Simulation summary

Q: What does DFT (LDA) give for Ag2AlInO4 [#12]?
A: The energy of mixing ΔE_mix (reference states: AgAlO2 and AgInO2, both in space group R-3m) is 50.26 meV per atom.